Within r²SCAN+rVV10, the etch step (*O)3SnF + H2O(g) → (*O)2SnF(OH)···*OH (H2O adding across the Sn-O back bond; Sn in place of the reacting Si atom) on α-cristobalite SiO2(101) with 4.9 single silanols per nm² (1.63 nm² cell) is found to have a Sn-O distance at the transition state (a bond that the reaction forms) of 2.07 Å, a O-H distance at the transition state (a bond that the reaction forms) of 1.19 Å, a scissile O–H bond length in the transition structure of 1.26 angstrom and a ν_imag(TS) (lower bound) of 870 1/cm.